compound & symmetry & system & method & mean nearest-neighbor separation [Å] & film thickness (nucleus to nucleus) [Å] & minimum atomic pair distance r$_{min}$ [Å] \\
\hline
Mg$_{10}$CdPb (10-10) & P-62m, no. 189 & 14.3-Å-thick slab & DFT-PBEsol & 3.075 & 12.86 & 2.983 \\